| Crystal | Symmetry | Functional | Transverse speed of sound in a polycrystal [km/s] | Elastic Debye temperature [K] |
|---|---|---|---|---|
| ReCrB$_2$ (rhenium chromium boride) | Amm2, No. 38 | PBEsol | 4.035 | 641.4 |